DFT results

Crystal; Symmetry; System; Functional; Vacuum work function [eV]
MgZr2As2; P4/mbm, #127; (101)-oriented surface, 12.8 Å film; HSE03; 3.72
Ca2Ag; I4/mmm, #139; (100)-oriented surface, 9.2 Å film; DFT-HSE06; 3.10